DFT results

gamma′-Ni3Ga(2 2 1) slab by r2SCAN → surface energy per unit area 2.1 J/m²
TiMo2P(2 1 0) slab (space group I-42m, no. 121) by r2SCAN (remark: perhaps lowered by a distortion) → surface energy per unit area 2.3 J/m²
Sc4AlZrN4 (space group P63/mmc), (0001) surface by r²SCAN+rVV10 → surface energy per unit area 2.0 J/m²
InN (space group Pnnm), (110) surface by r2SCAN (remark: perhaps lowered by a distortion) → surface energy per unit area 1.5 J/m²
BaPrAlTiO6(2 0 1) slab (space group P4mm, no. 99) by r2SCAN → surface energy per unit area 1.4 J/m²
Sc4ZrNb3Al6(20-21) slab (space group P6mm, no. 183) by r2SCAN → surface energy per unit area 1.9 J/m²
NaLi4Mg4Zn5BeAl5Te20(1 0 0) slab (space group P1, no. 1) by r2SCAN (remark: perhaps lowered by a distortion) → surface energy per unit area 0.4 J/m²
SrAl2ThO6 (space group I4/mmm), (100) surface by r2SCAN → surface energy per unit area 1.8 J/m²
ScAl2Ge2(01-12) slab (space group P-3m1, no. 164) by r2SCAN → surface energy per unit area 0.7 J/m²
SrPtSb(0001) slab (space group P-6m2, no. 187) by r2SCAN → surface energy per unit area 0.9 J/m²
K2MgGe(3 1 0) slab (space group Cmcm, no. 63) by r2SCAN (remark: perhaps lowered by a distortion) → surface energy per unit area 0.4 J/m²
SiH2S(0 3 1) slab (space group Amm2, no. 38) by r²SCAN+rVV10 → surface energy per unit area 0.1 J/m²
Ba10Ga4O(2 0 1) slab (space group I222, no. 23) by r²SCAN+rVV10 → surface energy per unit area 0.4 J/m²
AgCd3O4(1 1 0) slab (space group Pm-3m, no. 221) by r2SCAN → surface energy per unit area 1.0 J/m²
NaAc2O2 (space group I4/mmm), (001) surface by r²SCAN+rVV10 → surface energy per unit area 0.3 J/m²
Os3Si4P3(1 1 1) slab (space group Im-3m, no. 229) by r2SCAN → surface energy per unit area 1.7 J/m²